Calculated properties

According to GGA-PBEsol, the band of the Hf-Cl stretch of Cl bonded to Hf (mixed with the Hf-O stretch of OH bonded to Hf and Si; the lower in wavenumber of 2 such; one mode per cell) at the reacting site after the step O-HfCl3* + MeOH → O-HfCl2(OMe)* + HCl (earlier: HfCl4 binds at O-H and loses Cl as HCl) on α-cristobalite SiO2(101) with 4.9 single silanols per nm² (1.6 nm² cell) (remark: the product may have lower forms) has a mean bond distance of the stretching bonds of 2.391 Å. At the RPBE//r²SCAN+rVV10 level, the reaction TaCl5 → TaCl4* + Cl* (dissociative adsorption) on uncovered Pt(111) surface (slab model with a 1.07 nm² lateral cell) (remark: not checked against measurements; its electronic state is in doubt) shows a reactant adsorption energy (negative if bound) of 0.46 eV and an E_rxn (product vs. separated reactants) of 0.08 eV. At the HSE level, Tc on Ga's site in zinc-blende GaAs (F-43m) (net spin 1 μB at charge +1 and 0 μB at charge 0) (remark: such values missed their lab check) shows a Franck–Condon shift d_FC in charge state +1, from the geometry of charge state 0 of 0.07 eV, a HR factor, q = +1, starting at the q = 0 geometry of 3.2, an effective vibrational energy ħΩ of the charge +1 state along the +1/0 configuration coordinate of 21 meV, a Franck–Condon shift d_FC in charge state 0, from the geometry of charge state +1 of 0.07 eV, a HR factor, q = 0, starting at the q = +1 geometry of 3.2 and an effective vibrational energy ħΩ of the charge 0 state along the +1/0 configuration coordinate of 21 meV. At the PW6B95-D3(BJ)//ωB97X-D3(BJ) level, the gas-phase Ni(CH2CHCH2)2 + SiCl(CH3)3 ligand-exchange product complex before dissociation into Ni(CH2CHCH2)Cl and Si(CH2CHCH2)(CH3)3 (singlet spin state) (remark: not checked against measurements) shows a H_rel (298 K, separated reactants as zero) of -5.4 kJ mol⁻¹. At the LDA level, zinc blende GaN with Be on 25% of the cation sites and Ge on 25% of the cation sites (stress-free, one quasi-random Ga24Be12Ge12N48 cell) (remark: not checked against measurements) shows a lattice parameter a of 4.318 Å. At the RPBE on r²SCAN geometries level, dissolved K in RuAl (Pm-3m) (rich limits set by the pure elements or spontaneous vacancies, ignoring other compounds) (remark: the same calculation in r2SCAN missed its lab check; may not be converged with the cell's size; this route is in doubt) shows an equilibrium activation energy Q for diffusion via Ru vacancies in the Ru-rich limit, measured from its lowest-energy site of 3.28 eV and an activation energy for Ru-vacancy-mediated diffusion at equilibrium under Al-rich conditions, referenced to the most stable site of 2.01 eV. At the rev-vdW-DF2 level, IrCl3 adsorbed on Ir(111) precovered with 7.8 Si per nm² (1.03 nm² cell) (remark: the surface itself rearranges; a pose with a barely broken bond is lower; an adsorbed state may be short-lived; it may split as it lands) shows a nearest surface Si distance from adsorbate Ir of 2.26 Å, a nearest surface Si distance from adsorbate Cl of 2.25 Å and a d_max(Ir-Cl) within the adsorbate of 2.42 Å. According to ωB97X-D3(BJ), the prereaction complex for gas-phase formation of Mo(OH)3F3 and HF from Mo(OH)2F4 and H2O by protonolysis (singlet spin state) has a H–F distance (bond formed in the reaction) of 2.01 Å and a Mayer bond order (MBO) of the H–F bond created during the reaction of 0.03. At the GGA-PBEsol level, a Cu–vacancy defect pair (Cu_{Zn}–V_{Zn}) in zinc-blende ZnS (F-43m, cubic) (in the energetically most favorable arrangement on its migration route) (remark: not checked against measurements) shows a lowest principal value of the elastic dipole tensor for q = -2, E_F = E_VBM (positive = expansive) of -8.8 eV, an intermediate principal value of the elastic dipole tensor (positive = expansive) for charge state -2, Fermi level at the VBM of -5.8 eV and a largest principal elastic dipole component, q = -2, Fermi level referenced to and set at the VBM (positive sign for lattice dilation) of -5.5 eV. According to HISS, O_i near the a-HfO2/a-In3GaZn2O8 interface (interface 2, 0.3 Å into a-In3GaZn2O8, bonds to 1 Hf + 1 In + 1 O (q = 0) and to 2 Hf + 1 In (q = -2)) (remark: one site in one model; the glass itself may hold the carrier; its depth differs with its charge; the same calculation in HSE06 missed its lab check) has a 0/-2 CTL referenced to the VBM of amorphous In3GaZn2O8 of 2.67 eV. At the RPBE level, an isolated H adatom on Mo(100) (remark: not checked against measurements) shows an E_b of the adatom relative to the free atom (negative = bound) of -2.928 eV. At the r²SCAN molecular dynamics level, one impact of a neutral 25 eV Ar atom on bare Al(100) (incident along the normal, aimed at a point 0.1 Å from the highest Al atom, on a line that passes 0.10 Å from Al at the top and 1.90 Å from Al 2.1 Å below the top, slab at 0 K, depths below the host's highest atom, negative above it) (remark: one trajectory, not a mean) shows a rise in potential energy 1.2 fs into the simulation of -0.02 eV, a rise in potential energy 7.1 fs into the simulation of 0.05 eV, a rise in potential energy 13 fs into the simulation of 0.53 eV, a rise in potential energy 19.1 fs into the simulation of 2.55 eV, a rise in potential energy 26 fs into the simulation of 11.01 eV and a rise in potential energy 27.5 fs into the simulation of 10.37 eV.